Calculated properties

Formula, Symmetry, Functional, Result
Y3ScAl4, #123, DFT (r2SCAN), Y-4d N(EF) per eV per Y atom 0.44; Sc-3d N(EF) per eV per Sc atom 0.55; Al-3p N(EF) per eV per Al atom 0.13
Ba3Pb2ThO9, #164, DFT (r2SCAN), NN Pb–O separation 2.13 angstrom; NN Th–O separation 2.26 angstrom; NN Ba–O separation 2.92 angstrom